Simulation summary

| Compound | Symmetry | Case | Functional | Computed band gap [eV] |
|---|---|---|---|---|
| AlAs5B2Ga2 | #8 | -1% biaxial strain in the (010) plane | HSE06 hybrid DFT | 1.2 |